Computed values

When an Al atom (bonded to 1 F at 1.67 Å and 3 N at 1.86 to 1.89 Å; bonded to the added F; 0.9 Å into the Al0.25Ga0.75N from the interface at the metal face (0001) of Al0.25Ga0.75N) at a Ga dangling bond (backed by three N) with added F (charge 0; at the interface at the metal face (0001) of Al0.25Ga0.75N) in a stack of SiO2 on the polar faces of Al0.25Ga0.75N is calculated with PBEsol ΔSCF on HSE06 geometries (remark: atoms' shifts narrowly missed their lab check; one small model of the interface; the passivant doesn't stay bonded at the defect; the defect has rebonded away from its first site; the frozen core made Al's shifts 12% off in test molecules), the shift in the aluminum 2p core-electron binding energy from its mean inside the pristine Al0.25Ga0.75N is -0.41 eV, the ΔE_init(Al 2p) relative to the mean binding energy inside defect-free Al0.25Ga0.75N is -0.76 eV and the contribution of final-state effects to the aluminum 2p XPS peak shift from the mean position inside the Al0.25Ga0.75N without the defect is 0.35 eV.

We ran PBEsol ΔSCF on HSE06 geometries on an Al atom (bonded to 4 N at 1.89 to 1.91 Å; 3.3 Å from the defect's centre; 3.3 Å into the Al0.25Ga0.75N from the interface at the metal face (0001) of Al0.25Ga0.75N) at interstitial H (charge +1; 1.4 Å into the Al0.25Ga0.75N from the interface at the metal face (0001) of Al0.25Ga0.75N) in a stack of Si3N4 on polar Al0.25Ga0.75N surfaces (remark: atoms' shifts narrowly missed their lab check; one small model of the interface; the frozen core made Al's shifts 12% off in test molecules) and found that its Al 2p binding energy shift with respect to the same atom without the defect is 0.41 eV, its Al 2p chemical shift due to initial-state effects, relative to the same atom in the defect-free system is 0.41 eV and its final-state contribution to the Al 2p core-level shift relative to the same atom without the defect is 0.00 eV.

When an Al atom (bonded to 3 N at 1.86 Å; 2.1 Å from the defect's centre; 0.9 Å into the Al0.25Ga0.75N from the interface at the N face (000-1) of GaN) at an N vacancy (charge +1; 1.6 Å into the Al0.25Ga0.75N from the interface at the N face (000-1) of GaN) in a stack of pseudomorphic Al0.25Ga0.75N on GaN(0001) is calculated with r²SCAN ΔSCF on HSE06 geometries (remark: atoms' shifts narrowly missed their lab check; one small model of the interface; the alloy is an ordered stand-in; the frozen core made Al's shifts 12% off in test molecules), the shift in the aluminum 2p core-electron binding energy from its mean inside the pristine Al0.25Ga0.75N is 0.72 eV.

When an Al atom (bonded to 2 O at 1.77 to 1.94 Å, 1 C at 1.98 Å and 1 Al at 2.62 Å; 1.5 Å from the defect's centre; 1.2 Å into the amorphous Al2O3 from the interface at the C face (000-1) of 4H-SiC) at an O vacancy (charge 0; 1.8 Å into the amorphous Al2O3 from the interface at the C face (000-1) of 4H-SiC) in a stack of Al2O3 on a 4H-SiC(0001) substrate is calculated with PBEsol ΔSCF on HSE06 geometries (remark: atoms' shifts narrowly missed their lab check; one small model of the interface; the frozen core made Al's shifts 12% off in test molecules), the Al 2p binding energy shift with respect to the same atom without the defect is -0.53 eV, the Al 2p chemical shift due to initial-state effects, relative to the same atom in the defect-free system is -0.09 eV and the final-state contribution to the Al 2p core-level shift relative to the same atom without the defect is -0.44 eV.